Simulation summary

PBEsol gives LaMg2O6Ta [R-3] (under 5 GPa pressure) an onset of strong absorption (10 per μm) of 4.513 eV, a reflectance at 589 nm of 14.19 %, a refractive index at 589 nm of 2.209, an extinction coefficient at 589 nm of 0.000, a refractive index at 193 nm of 2.157 and an extinction coefficient at 193 nm of 1.259.

HLE16 gives GeKP [P63mc] a mean electron mass of 0.19 m_e.